DFT results

Within PBEsol+SOC, ordered Co2Ge0.5Si0.5 (space group P4/mmm) is found to have a net moment of 0.2 μB/atom. Within PBEsol+SOC, PtLi (space group Pmmn) is found to have a density of states within about 0.2 eV of the Fermi level of 0.559 states/eV per atom. Hf3NbO8 (space group P-4m2) ((001) biaxial strain, ε = -2.25%) was studied in rev-vdW-DF2, where its calculated band gap equals 0.0 eV. dolomite-type MgCdC2O6 (space group R-3) was studied in r²SCAN, where its elastic constant C33 equals 128.4 GPa, its elastic constant C44 equals 44.95 GPa, its Poisson's ratio (Hill average) equals 0.301, its longitudinal speed of sound in a polycrystal equals 6.677 km/s, its transverse speed of sound in a polycrystal equals 3.565 km/s and its elastic Debye temperature equals 544.8 K.